r2SCAN+rVV10 run on clean Ge(001)-(2×1) surface, reaction Si3H8(g) → SiH(SiH3)2* + H* (dissociative adsorption) at the two atoms of one dimer (bare Ge and bare Ge), 2.56 nm² cell finished: length of the new Si-Ge bond in the product = 2.39 Å, length of the new H-Ge bond in the product = 1.54 Å